| Crystal | Symmetry | Functional | Remark | Result |
|---|---|---|---|---|
| A15 Nb3Pt | Pm-3n | DFT (LDA) | doubtful: it includes the strain energy of another functional's geometry | formation enthalpy -0.4 eV per atom |
| Al4Y3Ge2 | No. 189 | DFT-r2SCAN | - | atomic volume 20 Å³ per atom |